DFT results

Crystal & System & Functional & Remark & Result \\
\hline
bare NiAl(110) & C atom (bonded to 3 H and C; 4.0 Å above the adsorbate-free surface's top heavy atom) of intact adsorbed iPrOH, coverage 1.08 per nm² & RPBE ΔSCF on r2SCAN+rVV10 geometries & not checked against measurements; the hole is probably overscreened in this small cell; a charge-transfer final state, so the main line may lie higher & core-level C 1s binding-energy shift (relative to C bonded to 3 H and C in gaseous iPrOH, after adding the adsorbate-free surface's work function) 0.08 eV \\
gaseous NbF4 & name: niobium tetrafluoride & ωB97M-V//ωB97X-D3(BJ) & spin-contaminated & change in the anion's energy on relaxing from the neutral's geometry -1.03 eV \\
S at the coincidence interface of Cu(111) with Al-terminated wurtzite AlN(0001) & one solute atom per 0.72 nm², matched at 13:9 surface cells, rotated by 13.9°, AlN strained by -2.2% and -2.2% & r²SCAN & not checked against measurements; an idealized interface, with no sites tried inside the AlN; the conductor would break within itself first; includes a transfer of charge that parted faces wouldn't have & free-surface segregation energy from a substitutional site in bulk Cu (negative if bound) (solute on the AlN fracture surface) -4.73 eV \\
amorphous InGaZnO4 (cooled at 270 K/ps) & Ga atom (with a share of the trapped electrons; neighbours O at 1.87, 1.89 and 1.96 Å; nearest metal In at 2.71 Å; 1.67 Å from the defect) at an O vacancy (charge 0; the missing O was bonded to 1 In and 2 Ga; nearest metals Ga at 1.7 Å, In at 2.0 Å, Ga at 2.1 Å, Ga at 3.0 Å and Zn at 3.3 Å) & HSE06 ΔSCF on r2SCAN geometries & not checked against measurements; a learned potential made the glass & core-level Ga 2p binding-energy shift (relative to its element's mean in the defect-free film) -0.88 eV \\